crystal & symmetry & system & theory & remark & result & experiment \\
\hline
ordered Rb0.5K0.5Sr3 & P-6m2 & - & DFT-LDA & - & E_f 0.1 eV per atom & - \\
silicon dioxide (SiO2) & I-4 & (110) face, 6.3 Å film & AM05 & doubtful: it includes the strain energy of another functional's geometry & surface energy γ 1.7 J/m^2 & SiO2 (phase not stated): mean surface energy 0.287 J/m² \\